[DFT (r2SCAN)] YRhGe (space group P-62m): L* (CIELAB colour) = 72, CIELAB a* (+ red, − green) = -2, yellowness (b*) = 3, C* (CIELAB color) = 4
[DFT (r2SCAN)] Mo3P2 (space group Pnma): L* (CIELAB colour) = 77, CIELAB a* (+ red, − green) = 1, yellowness (b*) = -2, C* (CIELAB color) = 2
[DFT (r2SCAN)] TaNb2W5 (space group I4/mmm): L* (CIELAB colour) = 78, CIELAB a* (+ red, − green) = 3, yellowness (b*) = 1, C* (CIELAB color) = 3
[DFT (r2SCAN)] BaInSi (space group Imma): L* (CIELAB colour) = 70, CIELAB a* (+ red, − green) = 0.00, yellowness (b*) = -1, C* (CIELAB color) = 1
[DFT (r2SCAN)] Sc3As2Se (space group Immm): L* (CIELAB colour) = 64, CIELAB a* (+ red, − green) = 0.00, yellowness (b*) = -3, C* (CIELAB color) = 3
[DFT (r2SCAN)] ScAu4ZnAl2 (space group R-3m): L* (CIELAB colour) = 82, CIELAB a* (+ red, − green) = 1, yellowness (b*) = 2, C* (CIELAB color) = 2
[DFT (r2SCAN)] V5Si3B (space group P63/mcm): L* (CIELAB colour) = 77, CIELAB a* (+ red, − green) = -2, yellowness (b*) = 6, C* (CIELAB color) = 6
[DFT (r2SCAN)] Rh2AgSi (space group P4/mmm): L* (CIELAB colour) = 77, CIELAB a* (+ red, − green) = 4, yellowness (b*) = 5, C* (CIELAB color) = 6
[DFT (r2SCAN)] Ni2RhPt (space group P4/mmm): L* (CIELAB colour) = 88, CIELAB a* (+ red, − green) = 0.00, yellowness (b*) = 3, C* (CIELAB color) = 3
[DFT (r2SCAN)] Y2IrGe2 (space group C2/m): L* (CIELAB colour) = 72, CIELAB a* (+ red, − green) = 1, yellowness (b*) = 1, C* (CIELAB color) = 1
[DFT (r2SCAN)] Sc7Rh2S2 (space group Imm2): L* (CIELAB colour) = 71, CIELAB a* (+ red, − green) = 5, yellowness (b*) = 9, C* (CIELAB color) = 10
[DFT (r2SCAN)] α-PdBi2 (space group C2/m): L* (CIELAB colour) = 84, CIELAB a* (+ red, − green) = 0.00, yellowness (b*) = 0.00, C* (CIELAB color) = 0.00
[DFT (r2SCAN)] BaPt6Ga4 (space group P-6m2): L* (CIELAB colour) = 78, CIELAB a* (+ red, − green) = 2, yellowness (b*) = 1, C* (CIELAB color) = 2
[DFT (r2SCAN)] Sc4Ni3Si (space group Pmm2): L* (CIELAB colour) = 78, CIELAB a* (+ red, − green) = 0.00, yellowness (b*) = 7, C* (CIELAB color) = 7
[DFT (r2SCAN)] La2Pt3AuSi4 (space group P-4m2): L* (CIELAB colour) = 73, CIELAB a* (+ red, − green) = -1, yellowness (b*) = 3, C* (CIELAB color) = 3
[DFT (r2SCAN)] ZrIr4Ga3 (space group P4/mmm): L* (CIELAB colour) = 75, CIELAB a* (+ red, − green) = 1, yellowness (b*) = 0.00, C* (CIELAB color) = 1
[r2SCAN+rVV10] Sr2GaGeAs (space group P21/m): L* (CIELAB colour) = 68, CIELAB a* (+ red, − green) = -2, yellowness (b*) = -1, C* (CIELAB color) = 2
[DFT (r2SCAN)] Pd2PtZn3 (space group P4/mmm): L* (CIELAB colour) = 80, CIELAB a* (+ red, − green) = 0.00, yellowness (b*) = 7, C* (CIELAB color) = 7
[DFT (r2SCAN)] Sr2Pt2Ga3Sn (space group Cm): L* (CIELAB colour) = 76, CIELAB a* (+ red, − green) = 4, yellowness (b*) = 7, C* (CIELAB color) = 8
[DFT (r2SCAN)] HfZr6Zn5 (space group Immm): L* (CIELAB colour) = 78, CIELAB a* (+ red, − green) = 1, yellowness (b*) = 3, C* (CIELAB color) = 3
[DFT (r2SCAN)] Cr3P (space group Pm-3n): L* (CIELAB colour) = 83, CIELAB a* (+ red, − green) = -1, yellowness (b*) = -2, C* (CIELAB color) = 2
[DFT (r2SCAN)] dysprosium dihydride (space group Fm-3m): L* (CIELAB colour) = 50, CIELAB a* (+ red, − green) = -12, yellowness (b*) = -17, C* (CIELAB color) = 21
[DFT (r2SCAN)] Y3MgZn4 (space group R-3m): L* (CIELAB colour) = 77, CIELAB a* (+ red, − green) = 2, yellowness (b*) = -1, C* (CIELAB color) = 2
[DFT (r2SCAN)] MgIrAuZn (space group Pmmm): L* (CIELAB colour) = 79, CIELAB a* (+ red, − green) = -1, yellowness (b*) = 7, C* (CIELAB color) = 7
[DFT (r2SCAN)] Sr2Pd4SnAs3 (space group P-4m2): L* (CIELAB colour) = 78, CIELAB a* (+ red, − green) = -2, yellowness (b*) = 34, C* (CIELAB color) = 34
[DFT (r2SCAN)] Y3Cu3Si (space group C2/m): L* (CIELAB colour) = 76, CIELAB a* (+ red, − green) = 2, yellowness (b*) = 10, C* (CIELAB color) = 10
[DFT (r2SCAN)] Pt2CuGe4 (space group R-3m): L* (CIELAB colour) = 81, CIELAB a* (+ red, − green) = 6, yellowness (b*) = -1, C* (CIELAB color) = 6
[DFT (r2SCAN)] YRu2RhB (space group P4/mmm): L* (CIELAB colour) = 72, CIELAB a* (+ red, − green) = 0.00, yellowness (b*) = -11, C* (CIELAB color) = 11
[DFT (r2SCAN)] Sr2RhPd4Sn3 (space group P-4m2): L* (CIELAB colour) = 80, CIELAB a* (+ red, − green) = 2, yellowness (b*) = 11, C* (CIELAB color) = 11
[DFT (r2SCAN)] DyMn12 (space group I-4m2): L* (CIELAB colour) = 74, CIELAB a* (+ red, − green) = 2, yellowness (b*) = 0.00, C* (CIELAB color) = 2
[DFT (r2SCAN)] ScCoSi2 (space group Cmcm): L* (CIELAB colour) = 75, CIELAB a* (+ red, − green) = 2, yellowness (b*) = 0.00, C* (CIELAB color) = 2
[r2SCAN+rVV10] La5AsS5 (space group C2/m): L* (CIELAB colour) = 49, CIELAB a* (+ red, − green) = -9, yellowness (b*) = -7, C* (CIELAB color) = 11